{"compound": "beta-Si3N4", "space_group": "P63/m", "system": "started as P63/m", "method": "non-SCC DFTB (tight binding)", "energy relative to the I-43d structure [meV/atom]": -18.68}